Computed values

Calculations on tetragonal RuCu$_8$ (space group I4/mmm, no. 139) with DFT-PBEsol yield a Debye temperature from elastic constants of 351.1 K.